DFT results

When lanarkite-type Pb2O(SeO4) is calculated with a photodiode's simulation (drift-diffusion, with HSE06's gap and AMSET on r2SCAN's bands), the bandwidth-efficiency product is 0.00 GHz and the quantum efficiency at a wavelength of 470 nm is 0.00 %.

We ran r2SCAN+U on popovite (Cu5O2(AsO4)2) and found that its Λ50 (r2SCAN+U phonon BTE, 300 K) is 22.4 nm, its r2SCAN+U BTE 4ph share of heat-carrying phonon scattering at T = 300 K is 20.0 % and its κL/κL,bulk for 50 nm grains at 300 K (r2SCAN+U) is 67.5 %.

We ran r2SCAN+rVV10 on orthorhombic Bi1 Ga1 Sn1 (space group Pnma) and found that its calculated energy gap is 0.00 eV.

When La2ZnO4 (space group Cmce) is calculated with r2SCANh (remark: without LO-TO splitting), the highest phonon wavenumber at q = 0 (without LO–TO splitting) is 688 1/cm.